crystal  symmetry  system  method  remark  work function [eV]  measured
TiSe  Pnma  (001) surface, 12.3 Å film  GGA-PBEsol  -  4.03  -
YSc2In2N5  C2/m  (100) surface, 18.7 Å film  r²SCAN  -  5.05  -
ordered In0.2Ga0.4Al0.4Sb (11-20) surface  R3m  6.6-Å-thick slab  PBE+D3(BJ)  doubtful  4.70  -
C54 Si2Ti (001) surface  -  17.0-Å-thick slab  GGA-PBEsol  -  3.70  Si2Ti (Fddd): work function 4 eV
BBe2  -  film, in (111) orientation,, thickness of about 11 Å, with substitution of the outermost Be by Ti  GGA-PBE  -  3.83  -
PtSb2  P-3m1  (11-20) surface, 3.9 Å film  GGA-PBEsol  -  4.66  -
C40 NbSi2  P6422  (0001) surface, 8.8 Å film  GGA-PBEsol  -  4.06  NbSi2 (P6222): work function 4.19 eV (298 K)
hcp Hf  P63/mmc  (0001) surface, 17.7 Å film  GGA-PBE  -  4.34  Hf (hcp, P63/mmc): work function 3.9 eV (photoemission)
B1 NZr (001) surface  -  9.1-Å-thick slab  PW91  -  2.15  NZr (Fm-3m): work function 3.9 eV
GeNi2 (10-10) surface  P63/mmc  10.3-Å-thick slab  LDA  -  4.83  -
Zr2N  P42/mnm  (001) surface, 6.5 Å film  GGA-PBE  -  3.03  -
NaLiGa8  C2/m  (010) surface, 6.3 Å film  GGA-PBEsol  -  3.98  -
TiSi  -  (010) film, about 10 Å thick, with Hf for the outermost Ti  LDA  -  3.72  -
IrNiSi2  -  film, in (010) orientation,, thickness ≈ 12 Å, indices referred to the ordered cell, Pd substituted for the outermost Ir  GGA-PBE  -  4.24  -
AuCu (100) surface  Pmmn  8.4-Å-thick slab  GGA-PBE  -  4.79  -
rock-salt SeSn (110) surface  -  18.9-Å-thick slab  WC  -  4.14  SeSn (Pnma): work function 3.9 eV
ordered W0.5Mo0.5O2 (010) surface  Cmmm  10.5-Å-thick slab  GGA-PBEsol  -  5.14  -
FePbRu2 (110) surface  Fm-3m  4.4-Å-thick slab  r²SCAN  doubtful  4.24  -
MoN  I4/mmm  (110) surface, 4.0 Å film  LDA  -  3.76  MoN (phase not stated): work function 5.33 eV (capacitor top electrode material)
B2CoNi3 (110) surface  Fmm2  5.4-Å-thick slab  GGA-PBEsol  -  4.64  -
Hg2Th  -  film, in (11-20) orientation,, thickness of about 7 Å, with substitution of the outermost Hg by Zn  GGA-PBEsol  -  3.69  -
Pd  Fm-3m  (001) surface, 15.5 Å film  rSCAN  -  5.18  Pd (Fm-3m): work function 5 eV (polycrystal, preferred literature value)
AlNb2 (11-20) surface  P63/mmc  7.0-Å-thick slab  GGA-PBEsol  -  4.58  -
AsCuSiZr (100) surface  P4/nmm  5.5-Å-thick slab  GGA-PBEsol  -  4.62  -